DFT results

pair of bare Ru(0001) and, as its reference, amorphous HfO2 with 6.7 OH/nm², initial uptake of (cyclopentadienyl)tris(dimethylamido)hafnium after the inhibitor bis(dimethylamino)dimethylsilane (100 Pa; a layer with a one-molecule gap in each cell wherever it stays), precursor at 10 Pa by transition-state theory on rev-vdW-DF2//r²SCAN+rVV10 (no better than guessing on published processes) (remark: this method missed its lab check on sticking probabilities; first steps on ideal surfaces, not a film's selectivity; one patch of a glass that a learned potential made; this approach missed its lab check on selectivity; uptake on HfO2 is rough; uptake on Ru(0001) may be too high) → log10(R_Ru(0001)/R_HfO2) for uptake at 150 °C 3.8, log10(R_Ru(0001)/R_HfO2) for uptake at 250 °C 4.3, log10(R_Ru(0001)/R_HfO2) for uptake at 350 °C 3.7